First-principles data

Ru4AlGe3 (P4/mmm) | r2SCAN meta-GGA | bulk modulus K 231 GPa
GdZnSbO (P4/nmm) | r2SCAN meta-GGA | bulk modulus K 72 GPa
TiFeAs (P4/nmm) | r2SCAN meta-GGA | bulk modulus K 149 GPa
Sr2Ca3P4 (P21/c) | r2SCAN meta-GGA | bulk modulus K 52 GPa
Sr2CuAg (P2_1/m) | r2SCAN meta-GGA | bulk modulus K 30 GPa
Y2InSn (P2_1/m) | r2SCAN meta-GGA | bulk modulus K 66 GPa
LaCu3Co4O12 (Im-3) | r2SCAN+U | bulk modulus K 240 GPa
Rb3NaV2O7 (C2/m) | r2SCAN meta-GGA | bulk modulus K 35 GPa